Simulation summary

compound & symmetry & functional & remark & net magnetization [μ_B/atom] \\
\hline
rhombohedral O6PbRe2 & R-3m & DFT (r2SCAN) & the magnetic order is undecided & 0.00 \\
cubic Nb4Sn3 & I-43d & DFT (r2SCAN) & - & 0.00 \\
orthorhombic Li2P3Pd5 & Cmc2_1 & DFT (r2SCAN) & - & 0.00 \\
orthorhombic GaPtSr & Pnma & DFT (r2SCAN) & - & 0.00 \\
hexagonal Cu3Sn & P6_3/mmc & DFT (r2SCAN) & - & 0.00 \\
rock-salt calcium oxide & - & r²SCAN+rVV10 & - & 0.00 \\
Cd4TeSe3 & Pmm2 & r²SCAN+rVV10 & - & 0.00 \\
orthorhombic Sb2Si2Ti5 & Cmce & r²SCAN+rVV10 & - & 0.00 \\
monoclinic AsBe2P3Si2 & C2 & DFT (r2SCAN) & - & 0.00 \\